Calculated properties

compound  symmetry  system  functional  remark  result
ferroelectric orthorhombic hafnium(IV) oxide  -  silicon–silicon defect pair (Si<sub>Hf</sub>–Si<sub>Hf</sub>), charge -1, spin 1/2, about C1 symmetry, nucleus: Si with 6 O at 1.79 to 1.87 Å, part of the defect, 3.12 Å from the atom with the most spin  HSE06  this charge is never the stable one; the electron may be partly the host's own; the isotropic part lacks core polarization  weakest principal silicon-29 hyperfine coupling -35.8 MHz; ²⁹Si principal hyperfine coupling constant (intermediate in magnitude) -36.0 MHz; largest-magnitude principal value of the ²⁹Si hyperfine tensor -41.6 MHz
interstitial hydrogen near the interface between amorphous Al<sub>2</sub>O<sub>3</sub> and the underlying amorphous SiO<sub>2</sub>  -  3.0 Å from interface 1 in a-Al<sub>2</sub>O<sub>3</sub>, bonded to 1 O for q = +1 and to 2 Al for q = -1  r2SCAN  one site in one model; a metastable level in HSE06; includes a wider rearrangement of the stack; the H stays a proton, with its electrons on the stack's own atoms; its depth differs with its charge; the same calculation in HSE06 missed its lab check  (+1/0) charge transition level above the VBM of amorphous Al<sub>2</sub>O<sub>3</sub> 3.95 eV
bare (100) surface of ZrN  -  ordered monolayer of the amine C18H39N (R-NH2 → RNH2*, R = octadecyl)  rev-vdW-DF2  this kind of calculation missed its lab check  most favourable monolayer density in terms of energy per molecule (of 3.18, 3.82 and 4.77) 3.82 molecules/nm²
aqueous conversion of [Mg(C4H3O6)(H2O)4]⁻ (octahedral, singlet, ligand bound by 1 alcohol O and 1 alcohol OH, protonated at coordinated alcohol O) to [Mg(C4H3O6)(H2O)3]⁻ (octahedral, singlet, ligand bound by 1 alcohol O, 1 alcohol OH and 1 carboxyl O, protonated at coordinated alcohol O)  -  balanced by liquid water; ligand, in any protonation state: L-tartrate  LC-ωPBE-D3(BJ)/SMD//B3LYP-D4 with no outer waters  not checked against measurements  standard free energy change ΔG° at 25 °C -10.8 kJ mol⁻¹
short-circuited RuAl(001)/Zn<sub>0.67</sub>Mg<sub>0.33</sub>O(0001)/RuAl(001) capacitor with a wurtzite film and Al-terminated electrodes  -  8 cation monolayers, alloy ordered with zigzag chains of the minor cation, misfit taken up by straining the CsCl-type RuAl, atomically abrupt interfaces, no domain walls  PBEsol on r2SCAN+rVV10 geometries  the same calculation in HSE06 missed its lab check; the electrode is strained by up to 5.9%; sensitive to the k-mesh; carriers spilled into the film in r2SCAN+rVV10, so barriers and fields reflect a pinned band edge, not the interface  φ<sub>Bn</sub> at the interface where P points from the electrode into the film -0.39 eV; n-type SBH (polarization into the interface) -0.70 eV; hole barrier height for polarization directed away from the interface 2.02 eV; Φ<sub>p</sub> (P pointing toward the interface) 2.33 eV
organosilicate glass (SiCOH) with CH2 as a quarter of its bridges (modelled as Si32C16O48H32)  -  reaction Si-C + CH3OH → Si-OCH3 + H-C of one molecule with one Si-C bond, at one 1.85 Å bond picked as typical, with the attacked Si bonded to 2 O and 2 C, and the leaving C to 2 H and 2 Si at angles of 109°, 109° and 110° to the bond, in the product  r2SCAN+rVV10  the glass is a bond-switching model  partial charge of the attacked silicon from Bader analysis 3.12 e; Bader charge of the leaving carbon -0.82 e; Bader charge of the oxygen from the molecule -1.40 e; Bader charge of the transferred hydrogen 0.06 e
interstitial F at the coincidence interface of Pnma NiSi(010) with Ta-terminated WC-type TaN(0001)  -  areal solute density 1/1.42 nm⁻², commensurate 5:19 surface cells, θ = 7.4°, ε(TaN) = 3.5%, -3%  r2SCAN  not checked against measurements; an idealized interface, with no sites tried inside the TaN  ground-state-site segregation energy from an interstitial site in bulk NiSi (negative if energetically favourable) -2.51 eV
zirconium(IV) carbide (ZrC)  Fm-3m, cubic  sheared along [11-2] on (111), cell otherwise free to relax  r2SCAN  past the first instability in r2SCAN  energy increase ΔE relative to the unsheared crystal at 38.5% shear strain 919.8 meV/atom; energy increase ΔE relative to the unsheared crystal at 42% shear strain 1058.8 meV/atom; energy increase ΔE relative to the unsheared crystal at 45.5% shear strain 1201.2 meV/atom; energy increase ΔE relative to the unsheared crystal at 49% shear strain 1341.6 meV/atom; energy increase ΔE relative to the unsheared crystal at 52.5% shear strain 1483.2 meV/atom